Simulation summary

## otherwise clean InN(10-10), reaction Al(CH3)3(g) + NH2* → NH(Al(CH3)2)* + CH4(g) (exchange with a surface group; the two bonds swap partners) at a surface In atom, a neighbouring N bears H, 1.61 nm² cell
RPBE//r²SCAN+rVV10 results
remark: not checked against measurements; the surface rearranged as it relaxed
activation barrier (from the adsorbed state): 1.45 eV
transition-state energy (relative to the separated reactants): 0.19 eV
reverse barrier (from the adsorbed products): 1.74 eV

## amorphous Si3N4 with 4.3 F and 4.3 NH per nm², band of the Si-N stretch of NH bonded to two Si (mixed with the Si-F stretch of F bonded to Si; one mode per cell), 1.2 nm² per periodic cell
DFT-PBEsol results
remark: not checked against measurements; one small patch, and a learned potential made the glass; rough, from few k-points
infrared intensity (per cell, summed over both in-plane directions): 400 km/mol

## one Zr atom on free-standing pristine monolayer 1T-HfSe2, at the transition state for passing through
r²SCAN+rVV10 results
distance from the sheet's mid-plane: 0.97 Å
Bader charge of Zr: 1.49 e
shortest Zr-Se distance: 2.52 Å
shortest Zr-Hf distance: 2.91 Å
deformation energy of the sheet: 5.11 eV

## H$_{2}$* dissociation to 2 H* on Mo(110) pre-covered with 10.7 F atoms/nm², slab cell with a surface area of 1.12 nm²
RPBE//rev-vdW-DF2 results
remark: the layer has a lower arrangement that the search missed; any barrier to entering the layer is left out
energy of the transition state relative to the gas-phase reactant: 0.24 eV

## Si(100)-(2×1) surface with every surface dimer terminated by one H per atom, etch step (*Si)SiF3 + HF(g) + NH3(g) → *SiH + NH3(g) + SiF4(g) (HF breaking the last Si-Si back bond, with NH3 as the proton's relay; once the site has reacted with 2 HF), 1.18 nm² slab cell
ωB97M-V//r²SCAN+rVV10 results
remark: r2SCAN+rVV10 missed its lab check on barriers; a higher saddle may lie on the way
activation barrier (from the adsorbed state): 0.64 eV

## Pd diffusion along the (10$\bar{1}$2)[1$\bar{2}$10] symmetric tilt grain boundary in hcp Ru
DFT-PBEsol results
remark: the same calculation in r2SCAN missed its lab check
energy of the substitutional Pd above the most stable state of Pd there: 0.00 eV
energy of the pair of substitutional Pd and a vacancy on Ru sites above the most stable state of Pd there: 1.37 eV

## amorphous SiO2 with 4.1 OH per nm², those unreacted O-H bonds that were held in place (2 per cell) around the step O-H* + SiH3(NiPr2) → O-SiH3* + HNiPr2, 1.5 nm² cell
finite-field PBEsol results
remark: not checked against measurements; one small patch, and a learned potential made the glass; each bond is taken as a local mode
summed infrared intensity of their stretches (before the step, field normal to the surface): 32 km/mol

## bare Ir(111), band of the umbrella of CH3 bonded to Ir (one mode per cell) at the reacting site after the step Pt(MeCp)Me3 → Pt(MeCp)Me2* + Me*, 1.0 nm² cell
r²SCAN+rVV10 results
remark: such values missed their lab check in r2SCAN+rVV10; other bonds also changed, which the equation doesn't show; the product may have lower forms
harmonic wavenumber: 1192 cm-1
harmonic wavenumber with D in place of H: 909 cm-1

## non-crystalline ZrO$_{2}$ layer over a non-crystalline Al$_{2}$O$_{3}$ underlayer, interstitial H (charge +1; 1.8 Å into the amorphous Al2O3 from the interface; nearest its centre are H at 0.0 Å, O at 1.0 Å and O at 1.6 Å) in a stack
PBEsol on HSE06 geometries results
remark: atoms' shifts narrowly missed their lab check; one small model of the interface
initial-state Zr 3d binding-energy shift caused by the defect (one atom 2.8 Å from the defect's centre): 0.12 eV
initial-state Al 2p binding-energy shift caused by the defect (one atom 2.8 Å from the defect's centre): 0.19 eV
initial-state O 1s binding-energy shift caused by the defect (one atom 2.9 Å from the defect's centre, the lower in value of 2 sorts there): 0.17 eV
initial-state O 1s binding-energy shift caused by the defect (one atom 2.9 Å from the defect's centre, the higher in value of 2 sorts there): 0.33 eV
initial-state O 1s binding-energy shift caused by the defect (one atom 3.0 Å from the defect's centre): 0.33 eV
initial-state O 1s binding-energy shift caused by the defect (mean over 2 atoms 3.2 Å from the defect's centre): 0.17 eV

## amorphous oxide with a metal composition of In:Ga:Zn = 10:1:1, O atom (bonded to 3 In and 1 Zn at 1.94 to 2.38 Å), pristine, quenched model 5
HSE06 on r²SCAN geometries results
remark: such values missed their lab check; a learned potential made the glass
quadrupole coupling C_Q of ¹⁷O: -1.91 MHz

## planar-constrained hexagonal h-GaN with 25% of the cations replaced by Mg and 25% by Sn, fully relaxed Ga$_{24}$Mg$_{12}$Sn$_{12}$N$_{48}$ supercell, one special quasi-random structure
HSE06 on r²SCAN+rVV10 geometries results
remark: not checked against measurements
energy relative to the wurtzite phase: 292.7 meV per formula unit

## a-GeO$_{2}$, reaction Ge-O + NH3 → Ge-NH2 + H-O of one molecule with one Ge-O bond, for one representative 1.77 Å Ge–O bond, attacked Ge coordinated by 4 O, leaving O by 2 Ge, Ge–O–Ge angle 113°
rev-vdW-DF2 on r²SCAN+rVV10 geometries results
remark: barely checked against measurements; a learned potential made the glass; other bonds change too; probably about 0.2 eV too low, to judge by coupled cluster on molecules; includes the molecule's move from another atom, where it may react more easily; the attacked bond doesn't fully break
activation barrier (from the molecule's lowest state beside the bond): 2.11 eV

## ordered In$_{0.125}$Al$_{0.875}$N [Cm], Re replacing In, ordered alloy, μ(Re) = -0.07 eV, μ(In) = 0 eV, with μ = 0 for each pure element
r²SCAN with HSE06 band edges results
remark: not checked against measurements
formation energy with Fermi level at valence band top (charge +2): -2.25 eV
formation energy with Fermi level at valence band top (charge +1): 0.24 eV
formation energy with Fermi level at valence band top (charge 0): 3.53 eV
formation energy with Fermi level at valence band top (charge -1): 7.65 eV
formation energy with Fermi level at valence band top (charge -2): 12.25 eV
formation energy with Fermi level in mid gap: 2.28 eV

## O-doped 4H-SiC (P6₃mc, 3.0×10²¹ cm⁻³, 6.25% of Si sites substituted), charge-neutral periodic doping, quasicubic site bonded to 4 carbon atoms, cell fixed to the undoped r2SCAN lattice, dopant site symmetry m, no spin-orbit interaction
HSE06 on r²SCAN geometries results
remark: not checked against measurements; the structure may be peculiar to so small a cell; another form is close in energy, and other methods may prefer it; one dopant per cell can't show mixed charge states
number of free carriers per dopant in the host's bands: 0.00

## monoclinic zirconia [P2$_{1}$/c], complex of Ga replacing Zr and Ta replacing Zr, charge -1, spin 1/2, about C1 symmetry, nucleus: Zr with 7 O at 2.04 to 2.28 Å, 3.42 Å from the atom with the most spin
r²SCAN on HSE06 geometries results
remark: hardly checked against measurements for such a metal; the isotropic part is numerically unsure by about 3 MHz; the isotropic part lacks core polarization; in a test radical the isotropic part was over 25% off the all-electron value
isotropic ⁹¹Zr hyperfine coupling a: -10.4 MHz

## reaction Al(CH3)* → Al* + CH3* on Al-terminated γ-TiAl(110) precovered with 15.3 Al per nm², slab cell with a surface area of 1.37 nm²
optB88-vdW//rev-vdW-DF2 results
remark: this method puts whole depositions too far uphill
reaction energy (each species adsorbed separately): -0.04 eV